1. SnHfS2Se2 (C2, No. 5), fixed SnPtS2Se2 cell: PBEsol density of states within about 0.2 eV of the Fermi level 0.607 states/eV per atom
2. D019 WIr3 (P63/mmc, No. 194): r2SCAN (remark: doubtful) density of states within about 0.2 eV of the Fermi level 0.590 states/eV per atom
3. CrB-type NbB (Cmcm): WC density of states within about 0.2 eV of the Fermi level 0.245 states/eV per atom, mean Fermi velocity 5.846 10⁵ m/s
4. Ti6Cd2Cu (Fmmm, No. 69): r2SCAN density of states within about 0.2 eV of the Fermi level 0.738 states/eV per atom
5. W2TiC2Si (Cm, No. 8): BEEF-vdW density of states within about 0.2 eV of the Fermi level 0.323 states/eV per atom
6. W2Ta3 (C2/m): r²SCAN+SOC density of states within about 0.2 eV of the Fermi level 0.841 states/eV per atom
7. Ba4Cu (Pm-3m, No. 221), fixed Ba4Pt cell: WC density of states within about 0.2 eV of the Fermi level 1.206 states/eV per atom
8. Ir4NiSi2 (R-3m), +3% biaxial strain in the (0001) plane: PBEsol density of states within about 0.2 eV of the Fermi level 0.635 states/eV per atom, energy relative to the unstrained cell 36.07 meV/atom, mean in-plane stress, positive in tension 13.68 GPa
9. Ti4Cr (I4/m, No. 87), +3% biaxial strain parallel to (001): PBEsol density of states within about 0.2 eV of the Fermi level 1.499 states/eV per atom, energy relative to the unstrained cell 17.40 meV/atom, mean in-plane stress, positive in tension 5.632 GPa
10. ordered RhCd0.5Hg1.5 (Cmmm, No. 65), uniaxial [010] strain of -1.5%: SOGGA11 density of states within about 0.2 eV of the Fermi level 0.405 states/eV per atom, energy relative to the unstrained cell 1.235 meV/atom, uniaxial stress, positive in tension -1.045 GPa
11. PbHgSeTe (P-6m2), on the lattice of SnHgSeTe: rVV10 density of states within about 0.2 eV of the Fermi level 0.206 states/eV per atom
12. MnNi5 (Cmmm, No. 65): vdW-DF-C09 density of states within about 0.2 eV of the Fermi level 1.213 states/eV per atom, spin polarisation near the Fermi level -27.88 %, largest spin moment on one atom 3.032 μB
13. ScHf3Ti2 (P-62m, No. 189): r2SCAN density of states within about 0.2 eV of the Fermi level 0.765 states/eV per atom, Drude plasma energy (mean over directions) 3.148 eV, Drude plasma energy (in the basal plane) 3.357 eV, Drude plasma energy (along c) 2.683 eV, resistivity times mean free path, ρλ (mean over directions) 18.44 10⁻¹⁶ Ω m², resistivity times mean free path, ρλ (in the basal plane) 17.45 10⁻¹⁶ Ω m²
14. La3RuZn2 (P4/mmm), -2.4% biaxial strain in the (001) plane, other dimensions held: OFR2 density of states within about 0.2 eV of the Fermi level 0.999 states/eV per atom, energy relative to the unstrained cell 14.22 meV/atom, mean in-plane stress, positive in tension -3.554 GPa
15. ZrTi2AgN (P4/mmm, No. 123), uniaxial [110] strain of -1%: PBEsol density of states within about 0.2 eV of the Fermi level 0.869 states/eV per atom, energy relative to the unstrained cell 1.080 meV/atom, uniaxial stress, positive in tension -2.361 GPa
16. Nb3Al2 (P4/mbm): PBEsol density of states within about 0.2 eV of the Fermi level 0.403 states/eV per atom, shear modulus (Hill average) 101.7 GPa, Young's modulus (Hill average) 253.4 GPa, elastic constant C11 283.0 GPa, elastic constant C12 116.5 GPa, elastic constant C13 109.9 GPa